DFT results

At the optB88-vdW level, a neutral native molybdenum interstitial in orthorhombic ordered W₀.₂₅Mo₀.₇₅Se₂ (Imm2, no. 44) (supercell size: 24 atoms, reference: pure elements) (remark: doubtful: it includes the strain energy of another functional's geometry) shows a formation energy of 3.54 eV. At the r²SCAN level, iridium at the cobalt position in tetragonal CoNi₂Zn intermetallic (I4/mmm, no. 139) (1 in every 8 substituted) shows a ΔE_sub of 0.05 eV. According to r2SCAN+D4, a neutral boron vacancy defect (site 1 of 4) in monoclinic AlB₂N₃ (Pm, no. 6) (48-atom supercell) has a cell spin magnetic moment of 3 μB and a largest local spin magnetic moment μ_spin of 0.560 μB. According to r2SCAN+rVV10, niobium at the indium position (site 1 of 2) in monoclinic InVO₄ (C2/m, no. 12) (dopant: Nb, 25%) has a calculated electronic gap between occupied and empty levels of 0.575 eV. According to r2SCAN+rVV10, monoclinic molybdenum chromium arsenide (MoCrAs₄) (Cm, no. 8) has a mean atomic volume of 15.9 Å³ per atom. At the WC level, CsCl-type CoSi shows a density of electronic states g(E) within roughly 0.4 eV on either side of the Fermi level of 0.694 states/eV per atom, a spin polarisation of the electronic states near the Fermi level of -36.26 % and a largest local spin magnetic moment μ_spin of 0.483 μB. At the r²SCAN level, lead at the magnesium position in tetragonal magnesium manganese phosphide (MgMnP) (P4/nmm, no. 129) (1 in every 8 substituted) shows a unit cell dimension a of 3.921 Å, a unit-cell parameter c of 6.409 Å, a mean dopant–neighbour distance over the 9 closest atoms of 2.966 Å and a lattice volume change on a per-atom basis of 13.19 %. At the GGA-PBEsol level, manganese at the platinum position in cubic VPt₃ intermetallic (Pm-3m, no. 221) (1 in every 24 substituted) (remark: doubtful) shows a ΔE_sub of -0.13 eV. According to GGA-PBEsol, monoclinic Sn₅GeSe₆(010) (C2/m, no. 12) (6.2 Å thick) has a work function Φ of 4.28 eV. According to r2SCAN+D3(BJ), a two-dimensional structure of trigonal IrSF (P3m1, no. 156) (4 ML) (remark: doubtful: the gap is so narrow that the bands may be crossed or inverted) has a calculated minimum vertical band gap of 0.500 eV. According to GGA-PBEsol, antimony at the tin position in cubic Ba₃Pt₄Sn₄ intermetallic (I-43m, no. 217) (dopant: Sb, 25%) has a density of electronic states g(E) within roughly 0.4 eV on either side of the Fermi level of 0.547 states/eV per atom. At the r²SCAN level, Y2Au3Si (Pmm2) shows a unit cell dimension a of 3.582 Å, a cell length b of 4.392 Å, a unit-cell parameter c of 7.982 Å, a D_calc of 10.54 g cm⁻³, a mean nearest-neighbor separation of 2.719 Å and an average distance between Si and its 3 nearest neighbours of 2.481 Å.